Simulation summary

Task: estimate the r2SCAN+rVV10 result for rhombohedral AgSc(CO₃)₂ (R3̄).
Answer: heat of formation -1.9 eV atom⁻¹

Q: What does r2SCAN+U give for triclinic Bi₆Mg₂₆Th₄O₄₃ (P1̄)?
A: The heat of formation is -2.9 eV atom⁻¹.